r2SCAN+rVV10//rev-vdW-DF2 predicts that the reaction Si3H8* → SiH3SiHSiH3* + H* on Si-terminated CoSi2(111) precovered with 6.3 CH2CHCH2 per nm² (1.12 nm² cell) (remark: the same calculation in rev-vdW-DF2 missed its lab check on clean surfaces' barriers; the surface itself rearranges; an adsorbed state may be short-lived; the search may have missed a lower arrangement of the layer; the barrier may be too low, as DFT didn't follow the whole path) has a reverse activation barrier from the separately adsorbed products of 1.33 eV.